Calculated properties

OH-terminated α-cristobalite SiO2(101) with 4.9 single Si-OH groups per nm², band of the Si-O stretch of OH bonded to Si and Y (one mode per cell) at the reacting site after the step Y-O-H* + HfCl4 → Y-O-HfCl3* + HCl (earlier: YCp3 binds at O-H and loses Cp as CpH, then H2O replaces the grafted group's Cp with OH, releasing CpH (twice)), 1.6 nm² cell | PBEsol (remark: not checked against measurements; another conformer than in r2SCAN+rVV10; one OH had gained or lost an atom beforehand, which the equation doesn't show; the product may have lower forms; rough, from few k-points) | infrared intensity (per cell, summed over both in-plane directions) 51 km/mol
clean β-Si3N4(0001) surface, band of the rock of CH3 bonded to C (mixed with the rock of CH2 bonded to C and N; the 3rd highest in wavenumber of 3 such; one mode per cell) at the reacting site after the step Hf(NEtMe)4 → Hf(NEtMe)3* + NEtMe*, 1.5 nm² cell | rev-vdW-DF2 (remark: not checked against measurements; the product may have lower forms) | infrared intensity (per cell, field normal to the surface) 0.0 km/mol
clean Si(001)-(2×1) surface, band of the C-B stretch of BH2 bonded to C and Si (mixed with the Si-C stretch of C bonded to B and three Si; one mode per cell) at the reacting site after the step BH3(g) → BH2* + H* (at the two atoms of one dimer (bare Si and bare C)), 2.4 nm² cell | r²SCAN+rVV10 (remark: not checked against measurements; the product may have lower forms) | infrared intensity (per cell, field normal to the surface) 12 km/mol